Simulation summary

With r²SCAN+rVV10, we obtain for Cs2HgBr2F2 (space group I4/mmm, No. 139) a ΔHf of -1.97 eV per atom.
With r²SCAN, we obtain for Ca2CdO3 (space group Immm, No. 71) a ΔHf of -2.58 eV per atom.
With r²SCAN+rVV10, we obtain for RbAmPS4 (space group P21/m) a ΔHf of -1.29 eV per atom.
With r²SCAN, we obtain for Mn2CoGaN (space group C2/m) a ΔHf of -0.28 eV per atom.
Calculations on GdCuSb2 (space group P4/nmm, No. 129) with r²SCAN yield a ΔHf of -0.70 eV per atom.
Calculations on K2Na2W3MoO12 (space group Amm2, No. 38) with r²SCAN+U yield a ΔHf of -2.21 eV per atom.
With r²SCAN, we obtain for SrCu2Sb2 (space group I4/mmm) a ΔHf of -0.45 eV per atom.
Calculations on Pt8Zn2Sn (space group C2/m) with r²SCAN yield a ΔHf of -0.33 eV per atom.
With r²SCAN+U, we obtain for SrMg14MnO16 (space group Pmmm, No. 47) a ΔHf of -2.87 eV per atom.
With r²SCAN+rVV10, we obtain for ZnSbI (space group Cmcm, No. 63) a ΔHf of -0.36 eV per atom.
With r²SCAN+rVV10, we obtain for C2H12Cl4N6Zn (space group P-1, No. 2) a ΔHf of -0.60 eV per atom.
With r²SCAN+rVV10, we obtain for C20H24BrNO3 (space group P1, No. 1) a ΔHf of -0.17 eV per atom.
With r²SCAN, we obtain for Sc2FeSnC (space group P4/mmm) a ΔHf of -0.57 eV per atom.
With r²SCAN, we obtain for Sc3Au4Al7 (space group C2/m) a ΔHf of -0.66 eV per atom.
Calculations on TlCuSbBr6 (space group C2, No. 5) with r²SCAN+U+rVV10 yield a ΔHf of -0.61 eV per atom.
Calculations on Zr3SbS8 (space group R-3m, No. 166) with r²SCAN+rVV10 yield a ΔHf of -1.37 eV per atom.